{"formula": "RhNiB", "sg": "Pnma, #62", "xc": "DFT-r2SCAN", "formation energy [eV per atom]": -0.28}
{"formula": "Zn3Ag2La", "sg": "P6/mmm, #191", "xc": "isotropic Eliashberg theory in r²SCAN", "superconducting temperature by isotropic Eliashberg theory [K]": 1.5}
{"formula": "ZrAsTe", "sg": "Immm, #71", "case": "temperature: 600", "xc": "Boltzmann equation in r²SCAN+rVV10", "mean width of the phonons, as a share of their frequency, at 600 K by the Boltzmann equation in r2SCAN [%]": 1.43, "share of the lattice thermal conductivity that is tunnelling between modes at 600 K by the Boltzmann equation in r2SCAN [%]": 2.09}
{"formula": "YCrB2O6", "sg": "R-3, #148", "xc": "r²SCAN+U", "density [g/cm³]": 4.21, "energy above competing phases [meV/atom]": 14}
{"formula": "alpha-B2O3", "sg": "P3_121, #152", "xc": "DFT-r2SCAN", "electronic permittivity by r2SCAN": 2.69}
{"formula": "Ag3SbTe4", "sg": "I-42m, #121", "xc": "r²SCAN+rVV10", "net magnetic moment [μB per atom]": 0.00}
{"formula": "HgNd2O4", "sg": "C2/m, #12", "xc": "BSE on r²SCAN", "linear dichroism of the O K edge [Mb]": 1.07, "depth of the O K edge's first peak under the conduction band by the Bethe-Salpeter equation [eV]": -1.1}
{"formula": "Ni3InSn2", "sg": "P6/mmm", "case": "(0001) surface, no spin", "xc": "DFT-r2SCAN", "work function [eV]": 4.65}
{"formula": "B2AsP(110)", "sg": "I-42d, #122", "xc": "DFT-r2SCAN", "surface energy [J/m²]": 1.83}
{"formula": "Sr5Al6O14", "sg": "Cmc21", "xc": "an optimally tuned hybrid (PBE-based, with a spin-orbit correction)", "computed excess of the least direct gap over the band gap, by the optimally tuned hybrid [eV]": 0.04}
{"formula": "Fe3Mn5", "sg": "Cmmm, #65", "xc": "DFT-r2SCAN", "net magnetic moment [μB per atom]": 1.10}
{"formula": "CSe2", "sg": "Cmce, #64", "xc": "BSE on r²SCAN", "linear dichroism of the C K edge [Mb]": 9.90, "depth of the C K edge's first peak under the conduction band by the Bethe-Salpeter equation [eV]": 3.1}
{"formula": "LiZnGaSe3", "sg": "Cm", "xc": "DFT-HSE06", "computed least direct gap [eV]": 2.48, "computed band gap with spin-orbit coupling [eV]": 2.40}
{"formula": "AlGeTe3", "sg": "P-31m, #162", "xc": "Boltzmann equation in r²SCAN+rVV10", "share of the lattice thermal conductivity that is tunnelling between modes at 300 K by the Boltzmann equation in r2SCAN [%]": 3.87, "ratio of the best direction's lattice thermal conductivity to the worst's at 300 K by the Boltzmann equation in r2SCAN": 4.81, "lattice thermal conductivity in its worst direction at 300 K by the Boltzmann equation in r2SCAN [W/(m K)]": 1.05, "mean width of the phonons, as a share of their frequency, at 300 K by the Boltzmann equation in r2SCAN [%]": 2.39, "mean lattice thermal conductivity in r2SCAN with dispersion forces at 300 K [W/(m K)]": 3.7}
{"formula": "rutile-type SiO2", "xc": "harmonic phonons in HSE06 (as a correction to r²SCAN's)", "mean phonon frequency by HSE06 [cm⁻¹]": 591, "zero-point energy by HSE06 [meV per atom]": 110.0, "lowest phonon among the waves that double the cell (negative if imaginary) by HSE06 [cm⁻¹]": 247, "top of the phonon spectrum by HSE06 [cm⁻¹]": 1069, "root-mean-square displacement of O along one axis at 0 K by HSE06 [Å]": 0.0444, "mean force constant of O by HSE06 [N/m]": 406}
{"formula": "KAuSn", "sg": "C2/m", "xc": "the Boltzmann equation for a metal (r²SCAN, scaled by Ziman's formula, with PBEsol's spin-orbit correction)", "phonon-limited resistivity at 77 K by Ziman's formula in r2SCAN, with any correction for spin-orbit coupling [μΩ cm]": 11.73}
{"formula": "Ho3Co2Al5", "sg": "P4/mbm", "case": "(210) surface", "xc": "DFT-r2SCAN", "surface energy [J/m²]": 1.54}
{"formula": "Al2Pd5", "sg": "Ibam, #72", "xc": "DFT-r2SCAN", "ratio of the second-greatest to the greatest of the three principal plasma energies": 0.99, "share of sunlight that a flat surface absorbs [%]": 36, "transmittance of daylight through a film 10 nm thick [%]": 27, "plasmonic quality −ε1/ε2 at 633 nm": 0.29, "reflectance at 633 nm [%]": 57, "contrast of the reflectance between polarisations at 633 nm [points]": 12}
{"formula": "HgHf2N", "sg": "P6_3/mmc, #194", "xc": "phonons alone in r²SCAN, at 300 K", "mean free path of electrons at 300 K [nm]": 9.0}
{"formula": "chalcopyrite AlLiTe2", "case": "temperature: 300, mass of: Li, mass: 63.5", "xc": "Boltzmann equation in r²SCAN, with Li's mass set to 63.5", "mean lattice thermal conductivity at 300 K by the Boltzmann equation in r2SCAN, with one element's mass changed [W/(m K)]": 3.77, "lattice thermal conductivity in its best direction at 300 K by the Boltzmann equation in r2SCAN, with one element's mass changed [W/(m K)]": 4.20, "lattice thermal conductivity in its worst direction at 300 K by the Boltzmann equation in r2SCAN, with one element's mass changed [W/(m K)]": 3.56, "ratio of the best direction's lattice thermal conductivity to the worst's at 300 K by the Boltzmann equation in r2SCAN, with one element's mass changed": 1.18, "mean lattice thermal conductivity with one isotope of each element at 300 K by the Boltzmann equation in r2SCAN, with one element's mass changed [W/(m K)]": 3.84, "mean width of the phonons, as a share of their frequency, at 300 K by the Boltzmann equation in r2SCAN, with one element's mass changed [%]": 1.20}
{"formula": "Ti2RaO5(010)", "sg": "C2, #5", "xc": "DFT-r2SCAN", "surface energy [J/m²]": 0.86}
{"formula": "Y3VO6", "sg": "R-3", "xc": "r²SCAN with independent particles and HSE06's gap, at long wavelengths", "long-wave birefringence by independent particles": 0.024, "long-wave refractive index by independent particles": 1.90}
{"formula": "Ta3HfC4", "sg": "R-3m, #166", "xc": "DFT-r2SCAN", "formation energy [eV per atom]": -0.81}
{"formula": "K2Zn3O4", "sg": "C2/c", "xc": "DFT-r2SCAN", "density [g/cm³]": 4.31, "energy above competing phases [meV/atom]": -17, "cohesive energy [eV/atom]": 3.53}